Relaxed structures from a DFT study of an ordered alloy with Ge on 1 of 16 W sites in W (Im-3m); neutral W15Ge cell of symmetry Pm-3m, in tension along [100]

They can include metastable forms, forms that only their symmetry keeps from distorting, and reference structures, such as a clean host or a free molecule. Many lattices were held, and may come from another functional.

The crystal with its guest (W15Ge), relaxed in r2SCAN with the lattice free:
{"group": "Pm-3m", "cell": {"a": 6.319}, "sites": [["Ge", "1a", 0, 0, 0], ["W", "1b", 0.5, 0.5, 0.5], ["W", "3c", 0, 0.5, 0.5], ["W", "3d", 0, 0, 0.5], ["W", "8g", 0.2512, 0.2512, 0.2512]]}

The crystal with its guest (W15Ge), relaxed in r2SCAN with its tensile strain held at 1% and its other strains free:
{"group": "P4/mmm", "cell": {"a": 6.3, "c": 6.382}, "sites": [["Ge", "1a", 0, 0, 0], ["W", "1b", 0, 0, 0.5], ["W", "1c", 0.5, 0.5, 0], ["W", "1d", 0.5, 0.5, 0.5], ["W", "2e", 0, 0.5, 0.5], ["W", "2f", 0, 0.5, 0], ["W", "8r", 0.2512, 0.2512, 0.2514]]}

The crystal with its guest (W15Ge), relaxed in r2SCAN with its tensile strain held at 2.5% and its other strains free:
{"group": "P4/mmm", "cell": {"a": 6.273, "c": 6.477}, "sites": [["Ge", "1a", 0, 0, 0], ["W", "1b", 0, 0, 0.5], ["W", "1c", 0.5, 0.5, 0], ["W", "1d", 0.5, 0.5, 0.5], ["W", "2e", 0, 0.5, 0.5], ["W", "2f", 0, 0.5, 0], ["W", "8r", 0.2512, 0.2512, 0.2516]]}

The crystal with its guest (W15Ge), relaxed in r2SCAN with its tensile strain held at 5% and its other strains free:
{"group": "P4/mmm", "cell": {"a": 6.227, "c": 6.635}, "sites": [["Ge", "1a", 0, 0, 0], ["W", "1b", 0, 0, 0.5], ["W", "1c", 0.5, 0.5, 0], ["W", "1d", 0.5, 0.5, 0.5], ["W", "2e", 0, 0.5, 0.5], ["W", "2f", 0, 0.5, 0], ["W", "8r", 0.251, 0.251, 0.2521]]}

The crystal with its guest (W15Ge), relaxed in r2SCAN with its tensile strain held at 7.5% and its other strains free:
{"group": "P4/mmm", "cell": {"a": 6.181, "c": 6.793}, "sites": [["Ge", "1a", 0, 0, 0], ["W", "1b", 0, 0, 0.5], ["W", "1c", 0.5, 0.5, 0], ["W", "1d", 0.5, 0.5, 0.5], ["W", "2e", 0, 0.5, 0.5], ["W", "2f", 0, 0.5, 0], ["W", "8r", 0.2508, 0.2508, 0.2525]]}

The crystal with its guest (W15Ge), relaxed in r2SCAN with its tensile strain held at 10% and its other strains free:
{"group": "P4/mmm", "cell": {"a": 6.127, "c": 6.951}, "sites": [["Ge", "1a", 0, 0, 0], ["W", "1b", 0, 0, 0.5], ["W", "1c", 0.5, 0.5, 0], ["W", "1d", 0.5, 0.5, 0.5], ["W", "2e", 0, 0.5, 0.5], ["W", "2f", 0, 0.5, 0], ["W", "8r", 0.2504, 0.2504, 0.253]]}

The crystal with its guest (W15Ge), relaxed in r2SCAN with its tensile strain held at 12.5% and its other strains free:
{"group": "P4/mmm", "cell": {"a": 6.073, "c": 7.109}, "sites": [["Ge", "1a", 0, 0, 0], ["W", "1b", 0, 0, 0.5], ["W", "1c", 0.5, 0.5, 0], ["W", "1d", 0.5, 0.5, 0.5], ["W", "2e", 0, 0.5, 0.5], ["W", "2f", 0, 0.5, 0], ["W", "8r", 0.2501, 0.2501, 0.253]]}

The crystal with its guest (W15Ge), relaxed in r2SCAN with its tensile strain held at 17.5% and its other strains free:
{"group": "P4/mmm", "cell": {"a": 5.953, "c": 7.425}, "sites": [["Ge", "1a", 0, 0, 0], ["W", "1b", 0, 0, 0.5], ["W", "1c", 0.5, 0.5, 0], ["W", "1d", 0.5, 0.5, 0.5], ["W", "2e", 0, 0.5, 0.5], ["W", "2f", 0, 0.5, 0], ["W", "8r", 0.2499, 0.2499, 0.2512]]}

The crystal with its guest (W15Ge), relaxed in r2SCAN with its tensile strain held at 16.25% and its other strains free:
{"group": "P4/mmm", "cell": {"a": 5.987, "c": 7.346}, "sites": [["Ge", "1a", 0, 0, 0], ["W", "1b", 0, 0, 0.5], ["W", "1c", 0.5, 0.5, 0], ["W", "1d", 0.5, 0.5, 0.5], ["W", "2e", 0, 0.5, 0.5], ["W", "2f", 0, 0.5, 0], ["W", "8r", 0.25, 0.25, 0.2521]]}

The crystal with its guest (W15Ge), relaxed in r2SCAN with its tensile strain held at 15% and its other strains free:
{"group": "P4/mmm", "cell": {"a": 6.015, "c": 7.267}, "sites": [["Ge", "1a", 0, 0, 0], ["W", "1b", 0, 0, 0.5], ["W", "1c", 0.5, 0.5, 0], ["W", "1d", 0.5, 0.5, 0.5], ["W", "2e", 0, 0.5, 0.5], ["W", "2f", 0, 0.5, 0], ["W", "8r", 0.25, 0.25, 0.2524]]}

The crystal with its guest (W15Ge), relaxed in PBEsol with the lattice free:
{"group": "Pm-3m", "cell": {"a": 6.294}, "sites": [["Ge", "1a", 0, 0, 0], ["W", "1b", 0.5, 0.5, 0.5], ["W", "3c", 0, 0.5, 0.5], ["W", "3d", 0, 0, 0.5], ["W", "8g", 0.2511, 0.2511, 0.2511]]}

The crystal with its guest (W15Ge), relaxed in PBEsol with its tensile strain held at 1% and its other strains free:
{"group": "P4/mmm", "cell": {"a": 6.275, "c": 6.357}, "sites": [["Ge", "1a", 0, 0, 0], ["W", "1b", 0, 0, 0.5], ["W", "1c", 0.5, 0.5, 0], ["W", "1d", 0.5, 0.5, 0.5], ["W", "2e", 0, 0.5, 0.5], ["W", "2f", 0, 0.5, 0], ["W", "8r", 0.2511, 0.2511, 0.2513]]}

The crystal with its guest (W15Ge), relaxed in PBEsol with its tensile strain held at 2.5% and its other strains free:
{"group": "P4/mmm", "cell": {"a": 6.246, "c": 6.452}, "sites": [["Ge", "1a", 0, 0, 0], ["W", "1b", 0, 0, 0.5], ["W", "1c", 0.5, 0.5, 0], ["W", "1d", 0.5, 0.5, 0.5], ["W", "2e", 0, 0.5, 0.5], ["W", "2f", 0, 0.5, 0], ["W", "8r", 0.2511, 0.2511, 0.2515]]}

The crystal with its guest (W15Ge), relaxed in PBEsol with its tensile strain held at 5% and its other strains free:
{"group": "P4/mmm", "cell": {"a": 6.199, "c": 6.609}, "sites": [["Ge", "1a", 0, 0, 0], ["W", "1b", 0, 0, 0.5], ["W", "1c", 0.5, 0.5, 0], ["W", "1d", 0.5, 0.5, 0.5], ["W", "2e", 0, 0.5, 0.5], ["W", "2f", 0, 0.5, 0], ["W", "8r", 0.2509, 0.2509, 0.2519]]}

The crystal with its guest (W15Ge), relaxed in PBEsol with its tensile strain held at 7.5% and its other strains free:
{"group": "P4/mmm", "cell": {"a": 6.15, "c": 6.766}, "sites": [["Ge", "1a", 0, 0, 0], ["W", "1b", 0, 0, 0.5], ["W", "1c", 0.5, 0.5, 0], ["W", "1d", 0.5, 0.5, 0.5], ["W", "2e", 0, 0.5, 0.5], ["W", "2f", 0, 0.5, 0], ["W", "8r", 0.2507, 0.2507, 0.2523]]}

The crystal with its guest (W15Ge), relaxed in PBEsol with its tensile strain held at 10% and its other strains free:
{"group": "P4/mmm", "cell": {"a": 6.097, "c": 6.924}, "sites": [["Ge", "1a", 0, 0, 0], ["W", "1b", 0, 0, 0.5], ["W", "1c", 0.5, 0.5, 0], ["W", "1d", 0.5, 0.5, 0.5], ["W", "2e", 0, 0.5, 0.5], ["W", "2f", 0, 0.5, 0], ["W", "8r", 0.2503, 0.2503, 0.2526]]}

The crystal with its guest (W15Ge), relaxed in PBEsol with its tensile strain held at 15% and its other strains free:
{"group": "P4/mmm", "cell": {"a": 5.982, "c": 7.239}, "sites": [["Ge", "1a", 0, 0, 0], ["W", "1b", 0, 0, 0.5], ["W", "1c", 0.5, 0.5, 0], ["W", "1d", 0.5, 0.5, 0.5], ["W", "2e", 0, 0.5, 0.5], ["W", "2f", 0, 0.5, 0], ["W", "8r", 0.25, 0.25, 0.2514]]}

The crystal with its guest (W15Ge), relaxed in PBEsol with its tensile strain held at 17.5% and its other strains free:
{"group": "P4/mmm", "cell": {"a": 5.916, "c": 7.396}, "sites": [["Ge", "1a", 0, 0, 0], ["W", "1b", 0, 0, 0.5], ["W", "1c", 0.5, 0.5, 0], ["W", "1d", 0.5, 0.5, 0.5], ["W", "2e", 0, 0.5, 0.5], ["W", "2f", 0, 0.5, 0], ["W", "8r", 0.2501, 0.2501, 0.25]]}

The crystal with its guest (W15Ge), relaxed in PBEsol with its tensile strain held at 12.5% and its other strains free:
{"group": "P4/mmm", "cell": {"a": 6.041, "c": 7.081}, "sites": [["Ge", "1a", 0, 0, 0], ["W", "1b", 0, 0, 0.5], ["W", "1c", 0.5, 0.5, 0], ["W", "1d", 0.5, 0.5, 0.5], ["W", "2e", 0, 0.5, 0.5], ["W", "2f", 0, 0.5, 0], ["W", "8r", 0.2501, 0.2501, 0.2523]]}

The crystal with its guest (W15Ge), relaxed in RPBE with the lattice free:
{"group": "Pm-3m", "cell": {"a": 6.38}, "sites": [["Ge", "1a", 0, 0, 0], ["W", "1b", 0.5, 0.5, 0.5], ["W", "3c", 0, 0.5, 0.5], ["W", "3d", 0, 0, 0.5], ["W", "8g", 0.2513, 0.2513, 0.2513]]}

The crystal with its guest (W15Ge), relaxed in RPBE with its tensile strain held at 1% and its other strains free:
{"group": "P4/mmm", "cell": {"a": 6.361, "c": 6.444}, "sites": [["Ge", "1a", 0, 0, 0], ["W", "1b", 0, 0, 0.5], ["W", "1c", 0.5, 0.5, 0], ["W", "1d", 0.5, 0.5, 0.5], ["W", "2e", 0, 0.5, 0.5], ["W", "2f", 0, 0.5, 0], ["W", "8r", 0.2513, 0.2513, 0.2515]]}

The crystal with its guest (W15Ge), relaxed in RPBE with its tensile strain held at 2.5% and its other strains free:
{"group": "P4/mmm", "cell": {"a": 6.332, "c": 6.539}, "sites": [["Ge", "1a", 0, 0, 0], ["W", "1b", 0, 0, 0.5], ["W", "1c", 0.5, 0.5, 0], ["W", "1d", 0.5, 0.5, 0.5], ["W", "2e", 0, 0.5, 0.5], ["W", "2f", 0, 0.5, 0], ["W", "8r", 0.2513, 0.2513, 0.2517]]}

The crystal with its guest (W15Ge), relaxed in RPBE with its tensile strain held at 5% and its other strains free:
{"group": "P4/mmm", "cell": {"a": 6.284, "c": 6.699}, "sites": [["Ge", "1a", 0, 0, 0], ["W", "1b", 0, 0, 0.5], ["W", "1c", 0.5, 0.5, 0], ["W", "1d", 0.5, 0.5, 0.5], ["W", "2e", 0, 0.5, 0.5], ["W", "2f", 0, 0.5, 0], ["W", "8r", 0.2511, 0.2511, 0.2522]]}

The crystal with its guest (W15Ge), relaxed in RPBE with its tensile strain held at 7.5% and its other strains free:
{"group": "P4/mmm", "cell": {"a": 6.236, "c": 6.858}, "sites": [["Ge", "1a", 0, 0, 0], ["W", "1b", 0, 0, 0.5], ["W", "1c", 0.5, 0.5, 0], ["W", "1d", 0.5, 0.5, 0.5], ["W", "2e", 0, 0.5, 0.5], ["W", "2f", 0, 0.5, 0], ["W", "8r", 0.2509, 0.2509, 0.2526]]}

The crystal with its guest (W15Ge), relaxed in RPBE with its tensile strain held at 10% and its other strains free:
{"group": "P4/mmm", "cell": {"a": 6.181, "c": 7.018}, "sites": [["Ge", "1a", 0, 0, 0], ["W", "1b", 0, 0, 0.5], ["W", "1c", 0.5, 0.5, 0], ["W", "1d", 0.5, 0.5, 0.5], ["W", "2e", 0, 0.5, 0.5], ["W", "2f", 0, 0.5, 0], ["W", "8r", 0.2505, 0.2505, 0.253]]}

The crystal with its guest (W15Ge), relaxed in RPBE with its tensile strain held at 12.5% and its other strains free:
{"group": "P4/mmm", "cell": {"a": 6.126, "c": 7.177}, "sites": [["Ge", "1a", 0, 0, 0], ["W", "1b", 0, 0, 0.5], ["W", "1c", 0.5, 0.5, 0], ["W", "1d", 0.5, 0.5, 0.5], ["W", "2e", 0, 0.5, 0.5], ["W", "2f", 0, 0.5, 0], ["W", "8r", 0.2502, 0.2502, 0.2531]]}

The crystal with its guest (W15Ge), relaxed in RPBE with its tensile strain held at 15% and its other strains free:
{"group": "P4/mmm", "cell": {"a": 6.067, "c": 7.337}, "sites": [["Ge", "1a", 0, 0, 0], ["W", "1b", 0, 0, 0.5], ["W", "1c", 0.5, 0.5, 0], ["W", "1d", 0.5, 0.5, 0.5], ["W", "2e", 0, 0.5, 0.5], ["W", "2f", 0, 0.5, 0], ["W", "8r", 0.2501, 0.2501, 0.2525]]}

The crystal with its guest (W15Ge), relaxed in RPBE with its tensile strain held at 17.5% and its other strains free:
{"group": "P4/mmm", "cell": {"a": 6.0, "c": 7.496}, "sites": [["Ge", "1a", 0, 0, 0], ["W", "1b", 0, 0, 0.5], ["W", "1c", 0.5, 0.5, 0], ["W", "1d", 0.5, 0.5, 0.5], ["W", "2e", 0, 0.5, 0.5], ["W", "2f", 0, 0.5, 0], ["W", "8r", 0.2502, 0.2502, 0.2507]]}

The crystal with its guest (W15Ge), relaxed in RPBE with its tensile strain held at 13.75% and its other strains free:
{"group": "P4/mmm", "cell": {"a": 6.097, "c": 7.257}, "sites": [["Ge", "1a", 0, 0, 0], ["W", "1b", 0, 0, 0.5], ["W", "1c", 0.5, 0.5, 0], ["W", "1d", 0.5, 0.5, 0.5], ["W", "2e", 0, 0.5, 0.5], ["W", "2f", 0, 0.5, 0], ["W", "8r", 0.2502, 0.2502, 0.2527]]}
